{"compound": "hexagonal SrPbP", "space_group": "P6̄m2", "method": "PET-OMat-S (machine-learned potential)", "elastic constant C11 [GPa]": 67.34, "elastic constant C12 [GPa]": 87.71, "elastic constant C13 [GPa]": 4.78, "elastic constant C33 [GPa]": 64.00, "elastic constant C44 [GPa]": 16.34}
{"compound": "Sb2SeTe2", "system": "sheet, +1% uniaxial strain along a shortest lattice vector, other dimensions held", "method": "DFT-PBEsol", "remark": "doubtful", "ionization energy [eV]": 5.5}
{"compound": "Bi₂Te₃", "system": "nanosheet", "method": "DFT-PBEsol", "mean in-plane Young's modulus of the sheet [N/m]": 52.30}
{"compound": "rhombohedral Co₃AuSb₈", "space_group": "R3̄", "method": "DFT-PBE", "lattice constant a [Å]": 9.170, "lattice constant c [Å]": 10.69}
{"compound": "orthorhombic SnGe", "space_group": "Imm2", "system": "-0.5% biaxial strain in the (001) plane", "method": "PET-OMAD-S (machine-learned potential)", "energy relative to the unstrained cell [meV/atom]": 0.318, "mean in-plane stress, positive in tension [GPa]": -0.357}
{"compound": "orthorhombic B₃N₂P", "space_group": "Imm2", "method": "DFT-r2SCAN", "mean electron effective mass [m_e]": 0.33}
{"compound": "MoFeB", "space_group": "Fmmm", "system": "+1% biaxial strain in the (001) plane", "method": "DFT-PBE", "lattice constant a [Å]": 4.587, "lattice constant b [Å]": 7.565, "lattice constant c [Å]": 7.600, "density [g/cm³]": 8.191, "mean distance to the nearest neighbour [Å]": 2.288, "shortest distance from Fe to its first shell of neighbours [Å]": 2.279}
{"compound": "tetragonal Sc₃V₃Tl₂C₂", "space_group": "P4̄m2", "method": "DFT-PBEsol", "density of states within about 0.2 eV of the Fermi level [states/eV per atom]": 0.588, "spin polarisation near the Fermi level [%]": -10.05, "largest spin moment on one atom [μB]": 0.946}